First-principles data

With r2SCAN with HSE06 band edges, we obtain for Ag at an interstitial site (Agᵢ) in ordered Hf₀.₅Zr₀.₅O₂ (Cmmm) (optimal growth conditions for doping, Ag at 0 eV on a chemical-potential scale where the pure element is 0) (remark: a lower state may be missing; not checked against measurements) a formation energy with Fermi level at valence band top (charge +3) of -1.82 eV, a formation energy with Fermi level at valence band top (charge +2) of -0.68 eV, a formation energy with Fermi level at valence band top (charge +1) of 0.95 eV, a formation energy with Fermi level at valence band top (charge 0) of 5.74 eV, a formation energy with Fermi level at valence band top (charge -1) of 9.87 eV and a formation energy with Fermi level in mid gap of 3.60 eV.